DFT results

## intermetallic VMo3(0 1 0) surface [Immm, no. 71], 4.4 Å film
HSE12s results
work function: 4.5 eV

## intermetallic Pt4NiCu4, (001) slab, about 7 Å thick (on the ordered crystal's own axes)
WC results
work function: 5.0 eV

## yttrium zirconium phosphide (YZrP2) [R-3m, no. 166], (10-10) surface, 8.8 Å film
rMS-RPBEl results
work function: 3.6 eV

## GeNi2SiTa2(1 1 0) surface [Pmc21, no. 26], 9.8 Å film
rev-vdW-DF2 results
work function: 5.2 eV